Simulation summary

clean NiSi(010) (Pnma setting, b the shortest axis), surface Ni atom (bonded to 4 Si, and to Cl of the adsorbate; 0.2 Å above the adsorbate-free surface's top heavy atom; one of 2 alike) beside intact adsorbed SiMeCl3, θ = 0.89 nm⁻²
functional: r2SCAN ΔSCF on r2SCAN+rVV10 geometries
remark: its lab check passed, but had no case like this; the thin slab distorts; the surface is metastable, as it has a lower form; its calibration, in a metal, may not carry over; at best metastable, as a reacted form is lower
Ni 2p3/2 BE (vs. EF, one-point calibration to experiment): 852.85 eV

clean NiAl(110) surface, surface Ni atom (bonded to 6 Al and 3 Ni, and to Mo of the adsorbate; 0.3 Å below the adsorbate-free surface's top heavy atom) beside intact adsorbed MoF6, θ = 1.08 nm⁻²
functional: r2SCAN ΔSCF on r2SCAN+rVV10 geometries
remark: its lab check passed, but had no case like this; partly dissociated, with a bond stretched by over 18%
Ni 2p3/2 BE (vs. EF, one-point calibration to experiment): 852.91 eV
ΔEB(Ni 2p3/2) relative to the substrate line: 0.03 eV
initial-state contribution to the Ni 2p3/2 core-level shift relative to the substrate peak: 0.03 eV
final-state term of ΔEB(Ni 2p3/2) relative to the substrate peak: 0.00 eV